Relaxed structures from a DFT study of ZnEt2 adsorbed on 4H-SiC(000-1), with one H on each top C atom

They can include metastable forms and reference structures, such as a clean host or a free molecule. Learned potentials proposed many of the starting structures, and made any amorphous part.

A slab (C52H34Si48Zn), relaxed in r2SCAN+rVV10 with the first 36 atoms held:
135
Lattice="10.6518 0 0 -5.3259 9.2248 0 0 0 35" pbc="T T F"
H 0 0 5
H 5.326 0 5
H 2.663 1.537 5
H 7.989 1.537 5
H 0 3.075 5
H 5.326 3.075 5
H -2.663 4.612 5
H 2.663 4.612 5
H 0 6.15 5
H 5.326 6.15 5
H -2.663 7.687 5
H 2.663 7.687 5
Si 0 0 6.491
Si 5.326 0 6.491
Si 2.663 1.537 6.491
Si 7.989 1.537 6.491
Si 0 3.075 6.491
Si 5.326 3.075 6.491
Si -2.663 4.612 6.491
Si 2.663 4.612 6.491
Si 0 6.15 6.491
Si 5.326 6.15 6.491
Si -2.663 7.687 6.491
Si 2.663 7.687 6.491
C 3.551 0 7.114
C 8.877 0 7.114
C 0.888 1.537 7.114
C 6.213 1.537 7.114
C -1.775 3.075 7.114
C 3.551 3.075 7.114
C 0.888 4.612 7.114
C 6.213 4.612 7.114
C -1.775 6.15 7.114
C 3.551 6.15 7.114
C -4.438 7.687 7.114
C 0.888 7.687 7.114
Si 3.551 0 9.005
Si 8.877 0 9.005
Si 0.888 1.537 9.005
Si 6.214 1.537 9.005
Si -1.775 3.075 9.005
Si 3.551 3.075 9.005
Si 0.888 4.612 9.005
Si 6.214 4.612 9.005
Si -1.775 6.15 9.005
Si 3.551 6.15 9.005
Si -4.438 7.687 9.005
Si 0.888 7.687 9.005
C 0 0 9.639
C 5.326 0 9.639
C 2.663 1.537 9.639
C 7.989 1.537 9.639
C 0 3.075 9.639
C 5.326 3.075 9.639
C -2.663 4.612 9.639
C 2.663 4.612 9.639
C 0 6.15 9.639
C 5.326 6.15 9.639
C -2.663 7.687 9.639
C 2.663 7.687 9.639
Si 0 0 11.522
Si 5.326 -0.001 11.522
Si 2.662 1.537 11.522
Si 7.989 1.537 11.522
Si 0 3.075 11.522
Si 5.326 3.075 11.522
Si -2.663 4.612 11.523
Si 2.662 4.612 11.522
Si 0 6.149 11.522
Si 5.326 6.15 11.521
Si -2.663 7.687 11.522
Si 2.663 7.687 11.523
C 1.775 -0.001 12.152
C 7.101 0 12.154
C -0.888 1.537 12.151
C 4.439 1.537 12.151
C 1.775 3.075 12.154
C 7.101 3.075 12.153
C -0.887 4.612 12.152
C 4.438 4.613 12.151
C -3.551 6.15 12.153
C 1.775 6.15 12.153
C -0.888 7.687 12.152
C 4.438 7.687 12.152
Si 7.102 0 14.046
Si -0.888 1.537 14.042
Si 4.439 1.536 14.039
Si 1.775 3.075 14.045
Si 7.102 3.075 14.045
Si -0.887 4.612 14.043
Si 4.438 4.614 14.04
Si -3.55 6.149 14.044
Si 1.775 6.15 14.044
Si -0.888 7.686 14.043
Si 4.438 7.687 14.043
Si -3.552 9.224 14.043
C 5.325 -0.001 14.64
C 10.65 0 14.638
C 2.665 1.536 14.636
C 7.989 1.538 14.641
C -0.001 3.074 14.64
C 5.324 3.076 14.634
C -2.662 4.613 14.639
C 2.664 4.613 14.64
C 0 6.149 14.64
C 5.326 6.149 14.64
C -2.663 7.687 14.641
C 2.663 7.687 14.641
H 10.643 0.001 15.739
H 2.661 1.536 15.737
H 7.996 1.541 15.743
H -0.009 3.071 15.742
H 5.325 3.075 15.734
H -2.655 4.612 15.74
H 2.666 4.619 15.742
H -0.001 6.148 15.742
H 5.324 6.151 15.742
H -2.663 7.685 15.743
H 2.664 7.688 15.742
H -0.004 9.22 15.741
H 6.194 1.547 17.329
H 1.719 3.097 17.349
H 1.515 0.538 17.463
H 6.409 4.101 17.452
C 5.883 2.114 18.214
Zn 3.959 2.321 18.167
C 2.036 2.525 18.228
C 1.268 1.199 18.298
H 0.183 1.35 18.272
H 7.738 3.284 18.262
C 6.654 3.438 18.287
H 6.14 1.486 19.075
H 1.781 3.149 19.093
H 1.494 0.65 19.215
H 6.429 3.986 19.204

A slab (C52H34Si48Zn), relaxed in r2SCAN+rVV10 with the first 36 atoms held:
135
Lattice="10.6518 0 0 -5.3259 9.2248 0 0 0 35" pbc="T T F"
H 0 0 5
H 5.326 0 5
H 2.663 1.537 5
H 7.989 1.537 5
H 0 3.075 5
H 5.326 3.075 5
H -2.663 4.612 5
H 2.663 4.612 5
H 0 6.15 5
H 5.326 6.15 5
H -2.663 7.687 5
H 2.663 7.687 5
Si 0 0 6.491
Si 5.326 0 6.491
Si 2.663 1.537 6.491
Si 7.989 1.537 6.491
Si 0 3.075 6.491
Si 5.326 3.075 6.491
Si -2.663 4.612 6.491
Si 2.663 4.612 6.491
Si 0 6.15 6.491
Si 5.326 6.15 6.491
Si -2.663 7.687 6.491
Si 2.663 7.687 6.491
C 3.551 0 7.114
C 8.877 0 7.114
C 0.888 1.537 7.114
C 6.213 1.537 7.114
C -1.775 3.075 7.114
C 3.551 3.075 7.114
C 0.888 4.612 7.114
C 6.213 4.612 7.114
C -1.775 6.15 7.114
C 3.551 6.15 7.114
C -4.438 7.687 7.114
C 0.888 7.687 7.114
Si 3.551 0 9.005
Si 8.876 0 9.005
Si 0.888 1.537 9.005
Si 6.213 1.537 9.005
Si -1.775 3.075 9.005
Si 3.55 3.075 9.005
Si 0.887 4.612 9.005
Si 6.213 4.612 9.005
Si -1.775 6.15 9.005
Si 3.55 6.15 9.005
Si -4.438 7.687 9.005
Si 0.887 7.687 9.005
C 0 0 9.639
C 5.326 0 9.64
C 2.663 1.537 9.64
C 7.989 1.537 9.639
C 0 3.075 9.64
C 5.326 3.074 9.639
C -2.663 4.612 9.639
C 2.662 4.612 9.639
C 0 6.149 9.639
C 5.326 6.15 9.639
C -2.663 7.687 9.639
C 2.663 7.687 9.639
Si -0.001 0 11.523
Si 5.325 -0.001 11.523
Si 2.663 1.537 11.523
Si 7.989 1.537 11.522
Si 0 3.075 11.523
Si 5.325 3.074 11.522
Si -2.663 4.612 11.523
Si 2.662 4.612 11.522
Si -0.001 6.149 11.523
Si 5.325 6.15 11.523
Si -2.663 7.687 11.522
Si 2.662 7.687 11.522
C 1.775 -0.001 12.152
C 7.101 0 12.154
C -0.888 1.537 12.153
C 4.438 1.537 12.154
C 1.775 3.074 12.155
C 7.101 3.075 12.152
C -0.888 4.612 12.154
C 4.437 4.612 12.151
C -3.551 6.149 12.154
C 1.775 6.15 12.153
C -0.889 7.686 12.152
C 4.437 7.687 12.153
Si 1.774 -0.001 14.043
Si 7.1 -0.001 14.045
Si -0.888 1.537 14.044
Si 4.437 1.535 14.046
Si 1.774 3.074 14.046
Si 7.102 3.074 14.042
Si -0.888 4.612 14.045
Si 4.436 4.612 14.04
Si -3.551 6.149 14.045
Si 1.774 6.15 14.043
Si -0.889 7.686 14.043
Si 4.437 7.688 14.044
C 0 0 14.639
C 2.662 1.535 14.641
C 7.988 1.537 14.641
C -0.001 3.074 14.642
C 5.327 3.076 14.636
C 2.662 4.613 14.64
C 7.988 4.611 14.641
C -0.001 6.15 14.641
C 5.323 6.148 14.635
C -2.664 7.687 14.641
C 2.662 7.687 14.642
C -0.001 9.222 14.64
H 0.004 0.004 15.74
H 2.66 1.526 15.743
H 7.989 1.537 15.743
H -0.001 3.073 15.744
H 5.324 3.075 15.736
H -2.661 4.608 15.743
H 2.66 4.619 15.741
H 5.326 6.15 15.735
H -0.002 6.151 15.742
H -2.664 7.693 15.743
H 2.66 7.687 15.743
H -0.005 9.216 15.74
H 3.442 3.059 17.295
H 7.013 6.164 17.403
H 4.887 7.605 17.437
H 5.536 1.587 17.456
H 4.142 0.844 18.228
C 4.068 3.037 18.194
Zn 5.206 4.602 18.177
C 4.821 1.703 18.275
C 6.331 6.175 18.261
C 5.553 7.497 18.297
H -4.433 8.367 18.293
H 3.376 3.126 19.04
H 6.969 6.095 19.148
H 5.387 1.614 19.205
H 4.93 7.574 19.192

A slab (C52H34Si48Zn), relaxed in r2SCAN+rVV10 with the first 36 atoms held:
135
Lattice="10.6518 0 0 -5.3259 9.2248 0 0 0 35" pbc="T T F"
H 0 0 5
H 5.326 0 5
H 2.663 1.537 5
H 7.989 1.537 5
H 0 3.075 5
H 5.326 3.075 5
H -2.663 4.612 5
H 2.663 4.612 5
H 0 6.15 5
H 5.326 6.15 5
H -2.663 7.687 5
H 2.663 7.687 5
Si 0 0 6.491
Si 5.326 0 6.491
Si 2.663 1.537 6.491
Si 7.989 1.537 6.491
Si 0 3.075 6.491
Si 5.326 3.075 6.491
Si -2.663 4.612 6.491
Si 2.663 4.612 6.491
Si 0 6.15 6.491
Si 5.326 6.15 6.491
Si -2.663 7.687 6.491
Si 2.663 7.687 6.491
C 3.551 0 7.114
C 8.877 0 7.114
C 0.888 1.537 7.114
C 6.213 1.537 7.114
C -1.775 3.075 7.114
C 3.551 3.075 7.114
C 0.888 4.612 7.114
C 6.213 4.612 7.114
C -1.775 6.15 7.114
C 3.551 6.15 7.114
C -4.438 7.687 7.114
C 0.888 7.687 7.114
Si 3.551 0 9.005
Si 8.877 0 9.005
Si 0.888 1.538 9.005
Si 6.213 1.537 9.005
Si -1.776 3.075 9.005
Si 3.551 3.075 9.005
Si 0.888 4.613 9.005
Si 6.213 4.612 9.005
Si -1.775 6.15 9.005
Si 3.551 6.15 9.005
Si -4.438 7.687 9.005
Si 0.888 7.687 9.005
C 0 0 9.64
C 5.326 0 9.639
C 2.663 1.537 9.639
C 7.989 1.537 9.639
C 0 3.075 9.639
C 5.326 3.075 9.639
C -2.663 4.613 9.639
C 2.663 4.613 9.639
C 0 6.15 9.64
C 5.326 6.15 9.64
C -2.663 7.687 9.64
C 2.663 7.687 9.64
Si 0 0 11.523
Si 5.325 0 11.523
Si 2.663 1.538 11.522
Si 7.988 1.538 11.522
Si -0.001 3.075 11.522
Si 5.326 3.075 11.522
Si -2.663 4.613 11.522
Si 2.663 4.613 11.522
Si 0 6.15 11.523
Si 5.326 6.15 11.523
Si -2.663 7.687 11.523
Si 2.662 7.688 11.523
C 1.775 3.076 12.149
C 1.774 0 12.153
C 7.1 0 12.152
C -0.888 1.537 12.154
C 4.438 1.538 12.153
C 7.101 3.076 12.151
C -0.888 4.613 12.153
C 4.438 4.613 12.154
C -3.551 6.15 12.154
C 1.775 6.15 12.154
C -0.888 7.688 12.155
C 4.438 7.688 12.155
Si 1.776 0 14.044
Si 7.099 0 14.043
Si 4.439 1.539 14.045
Si 9.762 1.538 14.045
Si 1.775 3.076 14.038
Si 7.101 3.076 14.04
Si -0.888 4.613 14.045
Si 4.438 4.613 14.045
Si -3.551 6.149 14.045
Si 1.775 6.151 14.045
Si -0.888 7.688 14.046
Si 4.437 7.687 14.046
C 0 0.001 14.643
C 5.325 0.001 14.643
C 2.661 1.54 14.634
C 7.986 1.538 14.636
C 0.002 3.075 14.636
C 5.327 3.076 14.639
C -2.663 4.612 14.641
C 2.662 4.612 14.641
C 0 6.151 14.643
C 5.326 6.15 14.642
C -2.664 7.688 14.642
C 2.662 7.688 14.642
H 5.325 0.004 15.745
H 2.659 1.542 15.733
H 7.97 1.538 15.737
H 0.003 3.073 15.736
H 5.339 3.074 15.739
H 2.66 4.611 15.743
H 7.99 4.607 15.743
H 5.326 6.149 15.744
H -0.002 6.153 15.744
H -2.665 7.683 15.743
H 2.66 7.69 15.743
H 5.323 9.223 15.746
H 9.343 1.872 17.359
H 3.821 2.607 17.422
H 2.989 0.177 17.502
H -0.447 4.269 17.56
Zn 1.012 1.543 18.238
C 2.828 0.878 18.328
H 4.915 1.557 18.314
C 3.901 1.973 18.309
C -0.8 2.222 18.264
C -0.935 3.745 18.387
H -1.983 4.063 18.39
H 9.33 1.737 19.098
H 2.922 0.279 19.242
H 3.819 2.632 19.177
H -0.483 4.119 19.309

A slab (C52H34Si48Zn), relaxed in r2SCAN+rVV10 with the first 36 atoms held:
135
Lattice="10.6518 0 0 -5.3259 9.2248 0 0 0 35" pbc="T T F"
H 0 0 5
H 5.326 0 5
H 2.663 1.537 5
H 7.989 1.537 5
H 0 3.075 5
H 5.326 3.075 5
H -2.663 4.612 5
H 2.663 4.612 5
H 0 6.15 5
H 5.326 6.15 5
H -2.663 7.687 5
H 2.663 7.687 5
Si 0 0 6.491
Si 5.326 0 6.491
Si 2.663 1.537 6.491
Si 7.989 1.537 6.491
Si 0 3.075 6.491
Si 5.326 3.075 6.491
Si -2.663 4.612 6.491
Si 2.663 4.612 6.491
Si 0 6.15 6.491
Si 5.326 6.15 6.491
Si -2.663 7.687 6.491
Si 2.663 7.687 6.491
C 3.551 0 7.114
C 8.877 0 7.114
C 0.888 1.537 7.114
C 6.213 1.537 7.114
C -1.775 3.075 7.114
C 3.551 3.075 7.114
C 0.888 4.612 7.114
C 6.213 4.612 7.114
C -1.775 6.15 7.114
C 3.551 6.15 7.114
C -4.438 7.687 7.114
C 0.888 7.687 7.114
Si 3.551 0 9.005
Si 8.877 0 9.005
Si 0.888 1.537 9.005
Si 6.214 1.537 9.005
Si -1.775 3.075 9.005
Si 3.551 3.075 9.005
Si 0.888 4.612 9.005
Si 6.214 4.612 9.005
Si -1.775 6.15 9.005
Si 3.551 6.15 9.005
Si -4.438 7.687 9.005
Si 0.888 7.687 9.005
C 0 0 9.64
C 5.326 0 9.64
C 2.663 1.537 9.639
C 7.989 1.537 9.639
C 0 3.075 9.639
C 5.326 3.075 9.639
C -2.663 4.612 9.639
C 2.663 4.612 9.639
C 0 6.15 9.639
C 5.326 6.15 9.64
C -2.662 7.687 9.639
C 2.664 7.687 9.64
Si 0 0 11.523
Si 5.327 0 11.524
Si 2.664 1.537 11.523
Si 7.989 1.537 11.523
Si 0 3.075 11.522
Si 5.326 3.074 11.523
Si -2.662 4.612 11.523
Si 2.663 4.612 11.523
Si 0.001 6.149 11.523
Si 5.326 6.15 11.523
Si -2.662 7.687 11.522
Si 2.664 7.687 11.523
C 1.776 0 12.152
C 7.102 -0.001 12.155
C -0.888 1.538 12.153
C 4.439 1.537 12.155
C 1.775 3.074 12.152
C 7.101 3.074 12.152
C -0.887 4.612 12.153
C 4.439 4.612 12.153
C 1.776 6.15 12.152
C -3.55 6.15 12.151
C -0.887 7.687 12.154
C 4.439 7.687 12.154
Si 1.776 0.001 14.043
Si -0.887 1.538 14.044
Si 4.439 1.537 14.046
Si 1.774 3.074 14.042
Si 7.102 3.074 14.043
Si -0.886 4.612 14.044
Si 4.438 4.611 14.044
Si -3.549 6.149 14.04
Si 1.777 6.149 14.043
Si -0.886 7.687 14.046
Si 4.439 7.688 14.046
Si 1.777 9.224 14.047
C 0.002 0.001 14.639
C 5.327 -0.001 14.643
C 2.663 1.537 14.641
C 7.99 1.537 14.642
C 0 3.075 14.641
C 5.327 3.075 14.643
C -2.663 4.612 14.634
C 2.662 4.611 14.637
C 0.002 6.149 14.64
C 5.328 6.148 14.637
C -2.663 7.687 14.64
C 2.664 7.686 14.643
H 0.005 0.01 15.74
H 2.661 1.538 15.742
H 7.992 1.538 15.743
H -0.002 3.076 15.743
H 5.328 3.074 15.745
H 2.65 4.609 15.738
H 7.988 4.612 15.733
H 0.014 6.148 15.741
H 5.323 6.151 15.738
H -2.66 7.691 15.742
H 2.664 7.681 15.745
H 0.001 9.223 15.744
H -1.667 5.974 17.282
H 3.85 5.424 17.425
H 4.747 7.815 17.41
H 8.038 3.637 17.725
C -2.159 5.724 18.228
Zn 6.698 6.445 18.19
C 3.797 6.082 18.297
H 2.793 6.522 18.301
C 4.896 7.15 18.268
H -1.041 3.854 18.479
C -2.076 4.213 18.483
H -1.6 6.261 19.003
H 3.872 5.445 19.181
H 4.82 7.79 19.155
H 8.147 3.941 19.45
